{"compound": "BiPb4Nb4Sb3", "space_group": "I4mm, #107", "method": "TM", "average DOS within approximately ±0.4 eV of the Fermi level [states/eV per atom]": 0.428}
{"compound": "Cu2Pt2Co3", "space_group": "C2/m, #12", "method": "DFT (PBEsol)", "mass density [g/cm³]": 13.52, "average nearest-neighbour interatomic distance [Å]": 2.490, "length of lattice vector a [Å]": 10.70, "lattice constant b [Å]": 2.650, "lattice parameter c [Å]": 6.356, "∠(a, c) of the conventional cell [degrees]": 108.8}
{"compound": "Mn3FeIr12", "space_group": "Im-3m", "method": "MACE-MPA-0 (machine-learned potential)", "volume [A^3/atom]": 14}
{"compound": "SnIn2GeS4", "space_group": "P2/m, #10", "method": "WC", "average DOS within approximately ±0.2 eV of the Fermi level [states/eV per atom]": 0.419}
{"compound": "Ni7Ge2Si2", "space_group": "P3m1, #156", "method": "DFT-LDA", "remark": "doubtful: it includes the strain energy of another functional's geometry", "formation energy per atom [eV per atom]": -0.4}
{"compound": "Fe2HfGe", "space_group": "Fm-3m, #225", "method": "DFT (PBEsol)", "polycrystalline longitudinal sound velocity [km/s]": 5.641, "vt (polycrystal) [km/s]": 3.135, "Debye temperature ΘD from the average sound velocity [K]": 443.9}
{"compound": "Hg4ZnSTe4", "space_group": "Imm2, #44", "method": "DFT (PBEsol)", "volume [A^3/atom]": 31}
{"compound": "Zn4HgSe2Te3", "space_group": "R3m, #160", "method": "SCAN", "remark": "doubtful: it includes the strain energy of another functional's geometry", "formation energy per atom [eV per atom]": -0.5}